DFT results

DFT-r2SCAN predicts that chlorine impurity at the Σ5 (210)[001] symmetric tilt boundary in fcc rhodium (solute coverage of 1.24 nm⁻²) (remark: this method missed its lab check) has a ΔE_seg of the lowest-energy segregation site vs. the most stable bulk Rh site (negative = favourable) of -1.57 eV.